DFT results

Task: estimate the r2SCAN+D3(BJ) result for the (100) surface of GaAlBAs3 (Imm2) (7.5 Å film).
Answer: calculated minimum direct band gap 0.965 eV

Q: What does DFT-HSE06 give for a (100) film of MgCdZn4O6 (about 13 Å thick ({001} on the underlying tetragonal axes), with Sn for the outermost Zn)?
A: The calculated minimum direct band gap is 2.797 eV.

Task: estimate the MS0 result for InGa4AlSb6 (Cm).
Answer: calculated minimum direct band gap 0.353 eV

Task: estimate the HISS result for a (11-20)-oriented SrNiTeO6 surface (P312) (7.5 Å thick) (remark: doubtful: the cells may be in different spin or electronic states, so their differences needn't come from the stated change).
Answer: calculated minimum direct band gap 2.843 eV

Task: estimate the r2SCAN+D4 result for dilithium oxide (P42/mnm).
Answer: calculated minimum direct band gap 4.263 eV

Task: estimate the DFT-HSE06 result for a (110)-oriented radium difluoride surface (Fm-3m) (4.5 Å thick).
Answer: calculated minimum direct band gap 7.037 eV

Task: estimate the HISS+SOC result for a 2D form of Hf2S3Te (Pm) (2-layer-thick film).
Answer: calculated minimum direct band gap 0.814 eV

Q: What does HSEsol give for a 2D form of AgCrO3F (C2/m) (layer count 1)?
A: The calculated minimum direct band gap is 3.335 eV and the harmonic mean of the directional hole effective masses is 2.508 m_0.